* MoPdGe2 (P21): HSE06 calculated energy gap 0.00 eV
* NbMoSi4 (Cmmm): PBE V/N 14.2 Å³/atom
* KGe3P3 (Pmc21): HSE06@PBE calculated energy gap 1.63 eV
* anti-CdCl2-type cesium monoxide: LDA (remark: doubtful: it includes the strain energy of another functional's geometry) E_f -1.29 eV atom⁻¹ [experiment: formation enthalpy -346 kJ/mol (hexagonal, 298 K)]
* H2CdTiO4 (Pm): MACE-MPA-0 (machine-learned potential) bulk modulus K 93 GPa
* InGa3Al2P6 (Cm): PET-OMAD-S (machine-learned potential) (remark: without LO-TO splitting) highest optical phonon frequency at Γ 432 1/cm
* MnCd2S3 (I-4m2): PBE magnetic moment per atom 0.00 Bohr magnetons per atom
* arsenic(III) selenide, two-dimensional (2D) nanosheet, +2.4% in-plane uniaxial strain perpendicular to the shortest lattice vector: PBE strain energy 1.031 meV/atom, uniaxial membrane stress (negative in compression) 0.402 N/m
* ordered W0.5Mo0.5SSe (P3m1): PBE+D3(BJ) unit cell dimension a 3.213 Å, lattice parameter c 24.85 Å, volumetric mass density 7.503 g/cm³, avg. NN distance r_NN 2.458 Å
* ordered W0.5Mo0.5Se2, two-dimensional (2D) nanosheet, +1.5% in-plane uniaxial strain perpendicular to the shortest lattice vector: GFN1-xTB (tight binding) strain energy 1.941 meV/atom, uniaxial membrane stress (negative in compression) 1.271 N/m
* Ag4PdAuSn2 (Pm): PW91 DOS near E_F (about ±0.2 eV) 0.310 states/eV per atom
* Ba2Pb (Pnma), keeping the Ba2Sn lattice: PBE calculated energy gap 0.00 eV